DFT results

r²SCAN gives HfZrPt12Ag2 [I4/mmm] (remark: doubtful: it includes the strain energy of another functional's geometry) a ΔH_mix relative to HfPt6Ag (Cmmm) and ZrPt6Ag (Cmmm) of -0.002 meV per atom.

SOGGA gives the (001) face of ScW [P4/nmm] (thickness t = 7.5 Å) a calculated band gap of 0.00 eV.

r²SCAN gives the (110) surface of MgTiAu4 [P4/mmm] (4.8 Å film) a mean nearest-neighbour distance of 2.739 Å, a height difference between the highest and lowest nuclei in the film of 2.780 Å and a minimum interatomic distance of 2.663 Å.

HSE gives a Si dopant on a Ga site (Si(Ga)) (site 6 of 7) in Ga7AlP2As6 [R3m] (substitution level 1/21) a calculated HOMO-LUMO gap of 0.000 eV.

N12 predicts that the (11-20) face of HfZrAsP [R3m] (thickness t = 5.5 Å) has a WF of 3.73 eV.

rVV10+SOC gives La2Ru2Ir2AsP3 [C2] a ΔHf of -0.85 eV per atom.

HSE predicts that an O dopant on a F site (O(F)) in SrY2F8 [P4/mmm] (substitution level 1/24) has an energy of substitution of 3.97 eV.

SCAN+rVV10 predicts that a Pb dopant on a Li site (Pb(Li)) (site 1 of 2) in Li2ZnSnSe4 [Pc] (substitution level 1/8) has a net μ_spin per cell of 1 Bohr magnetons and a largest atomic spin magnetic moment of 0.197 Bohr magnetons.

r²SCAN predicts that Cs4K4Te3Se [I4mm] (remark: doubtful) has a direction-averaged hole mass mh (harmonic mean) of 1.566 m₀.

PBEsol+SOC gives TiCo2Al2 [I4/mmm] a largest atomic spin magnetic moment of 1.269 Bohr magnetons and a max. abs. orbital moment on a single atom of 0.045 Bohr magnetons.

r²SCAN+D3(BJ) gives PuBr3 [Cmcm] a mean atomic volume of 29.5 Å³ per atom.

MS1 gives ZrSnPtSe4S2 [Cm] (remark: doubtful: it includes the strain energy of another functional's geometry) a ΔH_mix relative to ZrSnPtS6 (Cm) and ZrSnPtSe6 (Cm) of -0.452 meV per atom.